DFT (PBEsol) gives polar orthorhombic (Pca21) HfO2 with Al on 6.25% of the cation sites and Ta on 6.25% of the cation sites ((001) film at 0% biaxial strain, one quasi-random Hf28Al2Ta2O64 cell, uniform polarization reversal through the tetragonal structure) (remark: not checked against measurements; the tetragonal structure is distorted) an energy of the reversed state relative to the start, with the dopants left in place of 2.4 meV per formula unit and a spontaneous polarization (half the charge switched along c) of 49.6 μC/cm².
HSE06 ΔSCF on r²SCAN+rVV10 geometries gives a C atom (in C2H6AlO; bonded to 2 H, C and Al) of the adsorbed product of the step O-AlEt2* + H2O → O-AlEt(OH)* + C2H6 (earlier: AlEt3 monomer binds at O-H and loses Et as C2H6) on OH-terminated amorphous Ta2O5 (4.7 OH nm⁻²) (surface coverage 0.79 nm⁻²) (remark: not checked against measurements; one small patch, and a learned potential made the glass; the surface is metastable, as it has a lower form; the product may have lower forms) a core-level C 1s binding-energy shift (relative to C bonded to 2 H, C and Al in gaseous AlEt3) of -1.71 eV.
DFT-LDA predicts that Al0.67Sc0.33N, layered hexagonal, buckling suppressed by constraint, Y dopant on 16.7% of cation sites (in-plane lattice fixed to that of wurtzite (0001) at -1% biaxial strain, one Al24Sc16Y8N48 special quasirandom structure) (remark: not checked against measurements) has a lattice constant a of 3.358 Å and a lattice constant c of 4.545 Å.
r²SCAN ΔSCF on r²SCAN+rVV10 geometries gives a surface C atom (bonded to H and 3 Si; level with the adsorbate-free surface's top heavy atom) beside reacted HCl (split into Cl (on Si) and H (on C)) on adsorbate-free 4H-SiC(11-20) surface (surface coverage 0.93 nm⁻²) (remark: other products may be lower) a core-level C 1s binding energy (from the vacuum level of the adsorbate-free surface, calibrated to one measured line) of 288.81 eV, a core-level C 1s binding-energy shift (relative to the substrate's own line) of 1.00 eV, an initial-state part of the C 1s shift (relative to the substrate's own line) of 0.74 eV and a final-state (screening) part of the C 1s shift (relative to the substrate's own line) of 0.26 eV.
HSE06 hybrid DFT predicts that a Si atom (bonded to 4 Si at 2.34 to 2.36 Å; 3.0 Å from the defect's centre; 6.5 Å into the Si from the interface) at interstitial H (charge +1; 7.0 Å into the Si from the interface) in a stack of SiO2 on Si(001) (remark: one small model of the interface) has an intrinsic-atomic-orbital (IAO) charge of Si (ground state) of -0.01 e.
rev-vdW-DF2//r²SCAN+rVV10 gives the removal of one surface atom as GaCl3(g) on GaN(10-10) surface carrying 6.1 adsorbed chlorine atoms per nm², with no adsorbates beforehand (periodic surface cell, 0.99 nm² in area) (remark: not checked against measurements; a rebuilt layer, which a real surface needn't reach; an upper bound) a removal energy (at the easiest site found, with any ligands taken from the surface) of 3.05 eV.
r²SCAN+rVV10 gives the reaction Cl(g) → Cl(surface) on Cl-covered Si(111) at 10.4 Cl atoms/nm², starting from the clean (2×2) reconstruction with adatoms and rest atoms (periodic surface cell, 1.53 nm² in area) (remark: this method missed its lab check on metals; a rebuilt layer, which a real surface needn't reach) a mean reaction energy (from zero up to this coverage) of -3.82 eV.
r²SCAN+rVV10 on rescaled rev-vdW-DF2 geometries gives one H-for-Si substitution 1.5 Å deep in IrSi(011) with Si termination (b < a < c, H sits off-centre in its vacancy, formation of the vacancy included) (remark: the same calculation in rev-vdW-DF2 missed its lab check on pure metals) a substitution energy (H taken from gaseous ½ H2, Si returned to solid Si) of 2.70 eV.